{"compound": "CsRbTeSe4", "space_group": "Cm", "method": "PBEsol", "transverse elastic wave velocity in the polycrystal [km s⁻¹]": 1.382, "Debye temperature derived from elastic moduli [K]": 142.8}
{"compound": "rock-salt NaBr", "method": "revPBE", "incompressibility [GPa]": 16, "experiment": "bulk modulus 19.47 GPa (298 K, isothermal)"}
{"compound": "Sn2Ge4Se3Te3(010) surface", "space_group": "Cm", "system": "6.3 Å film", "method": "rev-vdW-DF2", "remark": "doubtful: it includes the strain energy of another functional's geometry", "E_surf [J/m^2]": 0.49}
{"compound": "In4AlP4Sb", "space_group": "I-4", "method": "PBEsol", "minimum optical phonon frequency ω_min at the Γ point (imaginary modes negative) [cm-1]": 61.11}
{"compound": "ZnCdIn4O8", "space_group": "F-43m", "method": "LDA", "transverse elastic wave velocity in the polycrystal [km s⁻¹]": 2.716, "Debye temperature derived from elastic moduli [K]": 385.8}
{"compound": "α-quartz GeO2(0001) surface", "system": "5.7 Å film", "method": "PBE+D3(BJ)", "ionisation energy [eV]": 8.09}
{"compound": "BaCuP", "space_group": "P63/mmc", "system": "neutral Cu vacancy, 24-atom cell", "method": "LDA", "average nearest-neighbor outward relaxation at the defect site [Å]": 0.106, "maximum host-atom displacement [Å]": 0.106}
{"compound": "Rb2ZnNiCl6", "space_group": "P-3", "method": "HSE06", "calculated largest gap near EF [eV]": 3.691, "calculated gap between the highest occupied and lowest unoccupied levels [eV]": 3.691, "highest spin magnetic moment among all atomic sites [μ_B]": 1.608}
{"compound": "Li3GaAl2O6(100) surface", "space_group": "C2/m", "system": "8.7 Å film", "method": "LDA", "ionisation energy [eV]": 5.38}
{"compound": "GaAl3PSb2As", "space_group": "Pm", "method": "PBE0", "remark": "doubtful: the k-points may have missed a band edge, or a crossing of bands", "calculated electronic band gap [eV]": 2.23}
{"compound": "corundum-type Ti2O3(0001) surface", "system": "6.9 Å film", "method": "PBE", "D(E) averaged from about 0.2 eV below to about 0.2 eV above EF [states/eV per atom]": 1.224}
{"compound": "AlIn", "space_group": "P4/mmm", "method": "RPBE", "average volume per atom [Å^3/atom]": 22.7}
{"compound": "HfVO4", "system": "thin film exposing the (110) face, about 7 Å thick ({100} on the underlying tetragonal axes), with Se for the outermost O", "method": "PBE", "remark": "doubtful", "net magnetization [μB/atom]": 0.20}
{"compound": "rock-salt BaTe", "space_group": "Fm-3m", "system": "(110) surface, 12.5 Å film", "method": "HSE06", "calculated minimum vertical band gap [eV]": 1.949}
{"compound": "InGaSb2", "space_group": "P3m1", "system": "(11-20) surface, 8.9 Å film", "method": "PBE", "ionisation energy [eV]": 4.72}
{"compound": "Au2SO4", "space_group": "Fddd", "system": "two-dimensional (2D) nanosheet, 4 layers", "method": "HSE06", "calculated electronic band gap [eV]": 2.46}
{"compound": "CoAl6(100) surface", "space_group": "C2/m", "system": "12.9 Å film", "method": "r2SCAN", "remark": "doubtful: it includes the strain energy of another functional's geometry", "E_surf [J/m^2]": 0.85}
{"compound": "InTe(110) surface", "space_group": "Fm-3m", "system": "8.7 Å film", "method": "LDA", "remark": "doubtful", "D(E) averaged from about 0.2 eV below to about 0.2 eV above EF [states/eV per atom]": 0.465}
{"compound": "InGaAlP3(010) surface", "space_group": "Cm", "system": "7.9 Å film", "method": "HSE06@PBE", "E_vac − E_CBM [eV]": 3.80}
{"compound": "Ni2P2S3Te3", "space_group": "Cm", "system": "sheet, 1 layer", "method": "rev-vdW-DF2", "cleavage energy Ecl [J/m^2]": 0.34}
{"compound": "PdPtS2", "space_group": "I4122", "method": "LDA (VWN)", "calculated electronic band gap [eV]": 0.00}
{"compound": "spinel CdAl2S4", "system": "Mg dopant on an Al site, 25% Mg", "method": "PBEsol", "unit-cell parameter a [Å]": 10.33, "average distance from the impurity site to the 6 nearest atoms [Å]": 2.539, "atomic volume change ΔΩ/Ω0 [%]": 2.264}
{"compound": "GaAlNAs", "space_group": "P2221", "method": "PBE", "Voigt–Reuss–Hill shear modulus [GPa]": 47.15, "VRH Young's modulus [GPa]": 121.9, "ν (Hill average)": 0.292, "Vickers hardness HV from an empirical formula [GPa]": 7.120, "vL (polycrystal) [km s⁻¹]": 5.874, "transverse elastic wave velocity in the polycrystal [km s⁻¹]": 3.182}
{"compound": "HfO2(100) surface", "space_group": "P42/nmc", "system": "14.1 Å film", "method": "HSE06@PBE", "calculated minimum vertical band gap [eV]": 5.431, "experiment": "bulk HfO2 (phase not stated): smallest direct gap 5.9 eV"}
{"compound": "CsI", "space_group": "Fm-3m", "system": "(001) surface, 15.3 Å film", "method": "PBEsol", "average nearest-neighbour interatomic distance [Å]": 3.790, "extent of the slab's atomic coordinates along the surface normal [Å]": 11.45, "smallest interatomic separation [Å]": 3.776}
{"compound": "WMoSSe3", "space_group": "Pmn21", "method": "GW (G₀W₀@PBE)", "calculated electronic band gap [eV]": 1.15}
{"compound": "Ti5Si3C", "space_group": "P63/mcm", "system": "Zr dopant on a Ti site (8-fold site), 1 in 20", "method": "PBEsol", "energy of substitution [eV]": 0.65}
{"compound": "BiSb3Te6", "system": "Pb dopant on a Sb site (site 1 of 3) in a sheet, 1 in 6", "method": "PBEsol", "remark": "doubtful", "vacuum work function [eV]": 5.07}
{"compound": "CsInSe3", "space_group": "P21/c", "system": "(100) surface, 8.0 Å film", "method": "PBEsol", "E_surf [J/m^2]": 0.08}
{"compound": "Ag2CuSn", "space_group": "Pm", "method": "PBEsol", "E_f [eV per atom]": 0.01}
{"compound": "VCl3", "system": "two-dimensional (2D) nanosheet", "method": "HSE06", "ionisation energy [eV]": 7.88}
{"compound": "ordered Zr0.5Ti0.5Si", "space_group": "Pmn21", "method": "PET-OMat-S (machine-learned potential)", "average volume per atom [Å^3/atom]": 16.4}